With LDA, we obtain for MgZr<sub>3</sub>Ir<sub>2</sub>NiAl<sub>2</sub> (Amm2) (remark: doubtful: it includes the strain energy of another functional's geometry) an E<sub>form</sub> of -0.73 eV per atom.
With SCAN, we obtain for V<sub>4</sub>Co<sub>4</sub>SiGe<sub>3</sub> (P-43m) (remark: doubtful: it includes the strain energy of another functional's geometry) an E<sub>form</sub> of -0.51 eV per atom.
Calculations on Lu<sub>5</sub>ScSe<sub>4</sub>S<sub>4</sub> (P1) with r2SCAN yield an E<sub>form</sub> of -2.16 eV per atom.
With WC, we obtain for Cs<sub>2</sub>MgZnAg<sub>2</sub>S<sub>4</sub> (C222) an E<sub>form</sub> of -1.00 eV per atom.
Calculations on Hf<sub>2</sub>Pt<sub>2</sub>InSb (I-42d) with HSE06 (remark: doubtful: it includes the strain energy of another functional's geometry) yield an E<sub>form</sub> of -1.11 eV per atom.
With MACE-MPA-0 (machine-learned potential), we obtain for MnFe<sub>2</sub>Pt (I4/mmm) (remark: not the ground state; doubtful: it relaxed to a cell whose proportions differ from the given one's by over 8%) an E<sub>form</sub> of -0.13 eV per atom.
Calculations on Ru<sub>2</sub>RhCo<sub>3</sub> (P3m1) with PBEsol yield an E<sub>form</sub> of 0.08 eV per atom.
With r2SCAN, we obtain for Pt8Te (I4/mmm) an E<sub>form</sub> of 0.03 eV per atom.
Calculations on Pd<sub>6</sub>Au<sub>5</sub>Al (Immm) with r2SCAN yield an E<sub>form</sub> of -0.30 eV per atom.
Calculations on Mg<sub>4</sub>Pb<sub>4</sub>TeS<sub>3</sub>Se<sub>4</sub> (P1) with HSE06 yield an E<sub>form</sub> of -0.92 eV per atom.
With r²SCAN+D3(BJ), we obtain for PbMnBr<sub>4</sub> (P2/m) an E<sub>form</sub> of -1.32 eV per atom.
With SevenNet-0 (machine-learned potential), we obtain for Hf<sub>6</sub>CO<sub>2</sub> (P-31m) an E<sub>form</sub> of -1.36 eV per atom.